* Ca₂PtO₄ (Cmmm, No. 65), at 300 K: DFT-r2SCAN frequency ω at which the normalized cumulative κL reaches 50% 93 cm⁻¹, frequency ω at which the normalized cumulative κL reaches 90% 212 cm⁻¹
* Sr₂FeO₃ (Immm, No. 71), at 300 K: r2SCAN+U frequency ω at which the normalized cumulative κL reaches 50% 78 cm⁻¹, frequency ω at which the normalized cumulative κL reaches 90% 215 cm⁻¹
* KLiPO₃F·H₂O (P2₁/c, No. 14), at 300 K: DFT-r2SCAN frequency ω at which the normalized cumulative κL reaches 50% 49 cm⁻¹, frequency ω at which the normalized cumulative κL reaches 90% 147 cm⁻¹
* BaNiF₅ (P2₁2₁2₁, No. 19), at 600 K: r2SCAN+U frequency ω at which the normalized cumulative κL reaches 50% 44 cm⁻¹, frequency ω at which the normalized cumulative κL reaches 90% 100 cm⁻¹
* Sr₇Os₄O₁₉ (C2/m, No. 12), at 300 K: DFT-r2SCAN frequency ω at which the normalized cumulative κL reaches 50% 51 cm⁻¹, frequency ω at which the normalized cumulative κL reaches 90% 168 cm⁻¹
* CdPtF₆ (R-3, No. 148), at 300 K: DFT-r2SCAN frequency ω at which the normalized cumulative κL reaches 50% 37 cm⁻¹, frequency ω at which the normalized cumulative κL reaches 90% 97 cm⁻¹
* Gd₇O₁₂ (R-3, No. 148), at 600 K: DFT-r2SCAN frequency ω at which the normalized cumulative κL reaches 50% 50 cm⁻¹, frequency ω at which the normalized cumulative κL reaches 90% 128 cm⁻¹
* CaO (P6₃/mmc, No. 194), at 300 K: DFT-r2SCAN frequency ω at which the normalized cumulative κL reaches 50% 104 cm⁻¹, frequency ω at which the normalized cumulative κL reaches 90% 242 cm⁻¹
* KLuO₂ (R-3m, No. 166), at 300 K: DFT-r2SCAN frequency ω at which the normalized cumulative κL reaches 50% 90 cm⁻¹, frequency ω at which the normalized cumulative κL reaches 90% 157 cm⁻¹
* MgGeP₂ (P-4m2, No. 115), at 300 K: DFT-r2SCAN frequency ω at which the normalized cumulative κL reaches 50% 71 cm⁻¹, frequency ω at which the normalized cumulative κL reaches 90% 149 cm⁻¹
* BeIn2Se4 (I-42m), at 300 K: r2SCAN+rVV10 frequency ω at which the normalized cumulative κL reaches 50% 36 cm⁻¹, frequency ω at which the normalized cumulative κL reaches 90% 66 cm⁻¹
* InCrVF₆ (P312, No. 149), at 300 K: r2SCAN+U frequency ω at which the normalized cumulative κL reaches 50% 105 cm⁻¹, frequency ω at which the normalized cumulative κL reaches 90% 273 cm⁻¹
* Ca₂RhZrO₆ (P2₁/c, No. 14), at 300 K: DFT-r2SCAN frequency ω at which the normalized cumulative κL reaches 50% 74 cm⁻¹, frequency ω at which the normalized cumulative κL reaches 90% 191 cm⁻¹
* pyrite-type MgTe₂, at 600 K: r2SCAN+rVV10 frequency ω at which the normalized cumulative κL reaches 50% 52 cm⁻¹, frequency ω at which the normalized cumulative κL reaches 90% 84 cm⁻¹
* CrPS₄ (C2/m, No. 12), at 600 K: r2SCAN+rVV10 frequency ω at which the normalized cumulative κL reaches 50% 54 cm⁻¹, frequency ω at which the normalized cumulative κL reaches 90% 151 cm⁻¹
* Cu₂MgSiS₄ (I-42m, No. 121), at 600 K: DFT-r2SCAN frequency ω at which the normalized cumulative κL reaches 50% 40 cm⁻¹, frequency ω at which the normalized cumulative κL reaches 90% 124 cm⁻¹